Simulation summary

## orthorhombic SrRuO3
DFT-PBE results
electronic density of states near the Fermi level (within about 0.4 eV): 0.830 states/eV per atom

## ZrTiSi4 in C2/m
DFT-PBEsol results
electronic density of states near the Fermi level (within about 0.4 eV): 0.272 states/eV per atom

## YSc6N7 in #166
DFT-PBEsol results
electronic density of states near the Fermi level (within about 0.4 eV): 0.045 states/eV per atom

## Sn2SiGe3 in P3m1, neutral Ge-on-Si antisite, 24-atom cell
PBE+D3(BJ) results
electronic density of states near the Fermi level (within about 0.4 eV): 0.081 states/eV per atom

## Ge5C in #2, neutral Ge monovacancy (site 4 of 5), supercell of 24 atoms
WC results
electronic density of states near the Fermi level (within about 0.4 eV): 0.254 states/eV per atom

## Nb in Im-3m, V substituting for Nb, 1 in 32
DFT-r2SCAN results
electronic density of states near the Fermi level (within about 0.4 eV): 1.392 states/eV per atom

## fcc Pd
DFT-PBEsol results
remark: doubtful
electronic density of states near the Fermi level (within about 0.4 eV): 1.587 states/eV per atom

## WVS4 in #187, Bi on the vanadium site, 1/4 substitution
r²SCAN+rVV10 results
electronic density of states near the Fermi level (within about 0.4 eV): 0.233 states/eV per atom
spin polarisation of the electronic states near the Fermi level: 10.46 %
total magnetic moment per cell: 3.32 μB
maximum site-projected spin moment: 1.125 μB

## α-MnTe in P63/mmc, (11-20) surface, 8.4 Å film
DFT (LDA) results
remark: not the ground state
electronic density of states near the Fermi level (within about 0.4 eV): 0.929 states/eV per atom
spin polarisation of the electronic states near the Fermi level: -6.20 %
maximum site-projected spin moment: 3.706 μB

## ZnSnN2 in #187, neutral antisite Zn on the Sn sublattice, supercell of 32 atoms
DFT-PBEsol results
remark: doubtful
electronic density of states near the Fermi level (within about 0.4 eV): 0.283 states/eV per atom

## WMo3N4 in #187, C on the N site (next to 3 Mo and 3 W), 1/16 substitution
AM05 results
electronic density of states near the Fermi level (within about 0.4 eV): 0.373 states/eV per atom

## Ti2SeS in Imm2, Te substituting for Se, 12.5% Te
DFT (LDA) results
electronic density of states near the Fermi level (within about 0.4 eV): 0.359 states/eV per atom

## CaSnPb2 in #123, Sr on the Ca site, 25% Sr substitution
WC results
electronic density of states near the Fermi level (within about 0.4 eV): 0.431 states/eV per atom

## Mo2As3P in #8
DFT-PBEsol results
electronic density of states near the Fermi level (within about 0.4 eV): 0.343 states/eV per atom
energy relative to the composition-weighted average of MoP2 and MoAs2 in their C2/m forms: 0.237 meV/atom

## InFeO3 in #194, neutral Fe monovacancy, supercell of 30 atoms
DFT (LDA) results
electronic density of states near the Fermi level (within about 0.4 eV): 0.463 states/eV per atom
spin polarisation of the electronic states near the Fermi level: -51.22 %
total magnetic moment per cell: 12.77 μB
maximum site-projected spin moment: 2.479 μB

## NiSn4 in #68
DFT-r2SCAN results
remark: doubtful: this method may have relaxed the cell to another structure than the given one
electronic density of states near the Fermi level (within about 0.4 eV): 0.414 states/eV per atom